compound & symmetry & system & method & remark & result & measured \\
\hline
Al2Sc5N7 & #119 & C(N) (site 3 of 4), C doping level: 7.14% & PBEsol & - & a-axis length 3.344 Å; unit-cell parameter c 33.14 Å; average distance from the impurity site to the 4 nearest atoms 2.087 Å; relative change in mean atomic volume 1.006 % & - \\
Al3InPAs3 & #38 & - & SevenNet-l3i5 (machine-learned potential) & - & transverse acoustic velocity vT in polycrystalline form 2.875 km/s; Debye temperature ΘD from the average sound velocity 329.5 K & - \\
NbTiO4 & #65 & (1 0 0) surface plane, 6.6 Å thick & PBE & doubtful: it includes the strain energy of another functional's geometry & surface energy per unit area 0.4 J m-2 & - \\
ScInF6 & R-3 & (10-10) surface, 4.9 Å film & PBE & doubtful: the cells may differ in a second way, such as a distortion that only some of them made, so their differences needn't come from the stated change & ionization potential (IP) 9.3 eV & - \\
Mg2CdZnS3O & Pm & - & r2SCAN & doubtful: it includes the strain energy of another functional's geometry & ΔE_mix vs. Pm Mg2CdZnO4 and Pm Mg2CdZnS4 21.76 meV per atom & - \\
Ga2Al3Sb5 & Imm2 & (100) surface, 8.7 Å film & PET-OMat-S (machine-learned potential) & - & surface energy per unit area 0.5 J m-2 & - \\
In2PAs & #156 & Si(As) (site 3 of 3), Si doping level: 8.33% & PBEsol & doubtful: the moment doesn't fit the electron count, so bands are partly filled on this k-mesh & total magnetization of the cell 0.541 μ_B; maximum local spin moment 0.072 μ_B & - \\
Al5InN6 & C2/m & (010) surface, 13.3 Å film & PBE & doubtful: it includes the strain energy of another functional's geometry & surface energy per unit area 3.2 J m-2 & - \\
rhombohedral lanthanum aluminate & #167 & - & PBE & - & density ρ 6.348 g cm⁻³; average nearest-neighbor distance ⟨dNN⟩ 2.039 Å; a-axis length 5.418 Å; unit-cell parameter c 13.20 Å; average distance from Al to its 6 nearest neighbors 1.924 Å & density 6.51 g/cm³ (pseudocubic perovskite, single crystal, 298 K), a = 3.79 Å (pseudo-cubic perovskite, single crystal, pseudo-cubic lattice parameter) \\
magnesiochromite (magnesium chromite) & - & V(Mg)^{0}, 28 atoms per supercell & r2SCAN & not the ground state & total magnetization of the cell 22 μ_B; maximum local spin moment 2.771 μ_B & - \\
Sc2PbSnO6 & R3 & neutral Sc vacancy (site 1 of 2), 30-atom cell, from the pure elements & MACE-MPA-0 (machine-learned potential) & - & formation energy E_f 9.1 eV & - \\
Ta2WN3 & #189 & (10-10) surface plane, 8.9 Å thick & PBE & - & calculated VBM–CBM gap 0.0 eV & - \\
Ag2HgSiTe4 & #121 & (1 0 0) surface plane, 12.4 Å thick & MACE-MPA-0 (machine-learned potential) & - & surface energy per unit area 0.3 J m-2 & - \\
CaMg2Bi2 & P-3m1 & (0001) surface, 7.6 Å film & r2SCAN & - & electron affinity (EA) 2.8 eV & - \\
TaNbAsP & #7 & (0 1 0) surface plane, 4.8 Å thick & PET-MAD-S 1.6 (machine-learned potential) & - & surface energy per unit area 1.8 J m-2 & - \\
CSi3 & #156 & (11-20) surface plane, 10.1 Å thick & PBEsol & - & density of states N(E) averaged over approximately EF ± 0.2 eV 0.180 states/eV per atom & - \\